BCl$_3$ adsorbed on an amorphous Si$_3$N$_4$ surface carrying 4.3 NH$_2$ and 4.3 NH groups per nm², non-dissociative adsorption, θ = 0.86 nm⁻² by r2SCAN+rVV10 (remark: one small patch, and a learned potential made the glass; the surface is metastable, as it has a lower form) => Bader net charge on the adsorbed molecule or its fragments -0.08 e, adsorbate-induced shift of the vacuum level 1.48 eV
CH$_2$CCHCH on the (111) surface of rhodium by rev-vdW-DF2 => net adsorbate charge (Bader partitioning of the electron density) -0.43 e, work function change upon adsorption at one adsorbate per 1.01 nm² -0.60 eV, ω$_{max}$ of the adsorbate (harmonic) 3020 cm-1
RuH$_2$(PF$_3$)$_3$ on the (0001) surface of ruthenium by rev-vdW-DF2 (remark: some starts fell apart, so it may be short-lived) => net adsorbate charge (Bader partitioning of the electron density) -0.51 e, work function change upon adsorption at one adsorbate per 1.59 nm² 0.12 eV, ω$_{max}$ of the adsorbate (harmonic) 967 cm-1
AsH3 adsorbed on Si(100)-(2×1), with one F on each dimer atom, coverage 0.85 per nm², intact by r2SCAN+rVV10 => Bader net charge on the adsorbed molecule or its fragments 0.07 e, adsorbate-induced shift of the vacuum level -0.20 eV